Calculated properties

| compound | symmetry | case | method | result |
|---|---|---|---|---|
| MoWSe4 | Pmmn | - | PBE+D3(BJ) | largest W–ligand distance in the first coordination shell 2.533 Å |
| Mo3WNb2 | Cmm2 | (001) biaxial strain, ε = -3% | PBE | largest W–ligand distance in the first coordination shell 3.246 Å; ε⊥ (normal to the (001) plane) 2.989 % |
| MoW2Nb | Cmm2 | (010) biaxial strain, ε = -3% | PBEsol | largest W–ligand distance in the first coordination shell 3.209 Å; ε⊥ (normal to the (010) plane) 2.778 % |
| WTiO5 | Amm2 | (100) biaxial strain, ε = -1.5% | PBE | largest W–ligand distance in the first coordination shell 2.015 Å; ε⊥ (normal to the (100) plane) 0.189 % |